Computed values

Formula  Symmetry  System  Method  Calculated smallest direct gap [eV]
SrWO4 (strontium tungstate)  I41/a  on the lattice of BaWO4  HSE06  6.098